Simulation summary

r2SCAN meta-GGA predicts that rhombohedral Ru₂Mo₃Cr in R3̄m, no. 166 (-1.2% (112̄0) biaxial strain) has a calculated band gap of 0.0 eV.

rMS-RPBEl gives cubic NiRuNbMg in F4̄3m, no. 216 a calculated band gap of 0.0 eV.

HSE06 hybrid DFT gives cubic Zn₂AgLa in F4̄3m, no. 216 a calculated band gap of 0.0 eV.

HSE06 hybrid DFT predicts that tetragonal PbZnBeSiAs₄ in I4̄, no. 82 has a calculated band gap of 0.4 eV.

HSE06 hybrid DFT predicts that rhombohedral HgNa₃F₆ in R3, no. 146 (12 GPa) (remark: doubtful: a missing or small moment may come from starting with too little spin, or none) has a calculated band gap of 0.0 eV.

HSE06 hybrid DFT gives cubic ScNaRb₂Cl₆ in Fm3̄m, no. 225 (at the lattice parameters of Rb₂NaAlCl₆) a calculated band gap of 5.6 eV.

When unstrained SnCdO3 (ilmenite, R-3) is measured, the band gap is 3.07 eV. TM predicts that ilmenite SnCdO₃ in R3̄, no. 148 (-1.2% (101̄0) biaxial strain) has a calculated band gap of 1.3 eV.

DFT (PBEsol) predicts that tetragonal AuPdZr₄ in I422, no. 97 (at the lattice parameters of Zr₄PdCu) has a calculated band gap of 0.0 eV.

r2SCAN meta-GGA predicts that tetragonal Ge₂Si in I4₁/amd, no. 141 (-1% (110) biaxial strain) has a calculated band gap of 0.6 eV.

HSE12s predicts that monoclinic Ni₃CoLa₄Ca₂ in Cm, no. 8 (+1% (001) biaxial strain) has a calculated band gap of 0.0 eV.

DFT-LDA predicts that NaBaSrO6I in F-43m has a calculated band gap of 2.1 eV.

HSE06 hybrid DFT gives rhombohedral CdBe₃Se₂Te₂ in R3m, no. 160 a calculated band gap of 2.5 eV.

r2SCAN meta-GGA predicts that trigonal AlGa₄TlSb₆ in P3m1, no. 156 has a calculated band gap of 0.0 eV.

BEEF-vdW gives AgCuHgPbSe4 in I-4 a calculated band gap of 0.0 eV.

HSE06 hybrid DFT gives triclinic CdLiBO₃ in P1̄, no. 2 a calculated band gap of 4.3 eV.

DFT-LDA gives orthorhombic AgPt₅ in Cmmm, no. 65 (at the lattice parameters of Pt₅Cu) a calculated band gap of 0.0 eV.